Simulation summary

Compound & Space group & Functional & Calculated minimum vertical band gap [eV] \\
\hline
LuAlGa$_{2}$O$_{6}$ & #8 & DFT-PBEsol & 2.439 \\